We ran r²SCAN on α-BiNbO4 and found that its ρ is 7.24 g/cm³, its energy above the convex hull of competing phases is -38 meV/atom and its E_coh per atom is 5.65 eV per atom. In the lab, BiNbO4 (phase not stated) shows a density of 7.297 g/cm³ (from XRD lattice parameters).
We ran r²SCAN on KBaNbMoO6 in I4_122 and found that its volume is 13.1 A^3/atom.